Computed values

crystal	space group	system	method	remark	result
ordered Ta0.5Nb0.5	Pm-3m, no. 221	-	r2SCAN+rVV10	-	density of states N(E) averaged over approximately EF ± 0.4 eV 1.315 states/eV per atom
C15 Be2Cu	-	Zn_Cu, 1/8 substitution	r²SCAN	-	density of states N(E) averaged over approximately EF ± 0.4 eV 0.156 states/eV per atom
ordered Pt2Ge0.5Si0.5	C2/m, no. 12	Zn_Si, 1/4 substitution	r²SCAN	doubtful	density of states N(E) averaged over approximately EF ± 0.4 eV 0.302 states/eV per atom
HFeSe2	Pnnm, no. 58	Mg_Fe, ε_biaxial = +0.8%, strain plane (001) in the ordered-cell basis, Mg doping level 25%	r²SCAN	doubtful: the average over energy may be far from the value at the Fermi level itself, and can even change the other way	density of states N(E) averaged over approximately EF ± 0.4 eV 0.360 states/eV per atom; spin polarization P close to the Fermi level -19.40 %